Computed values

Q: What does PET-OMat-S (machine-learned potential) give for La$_5$YC$_3$Se$_3$ in Cm?
A: The E$_{form}$ is -1.1 eV per atom.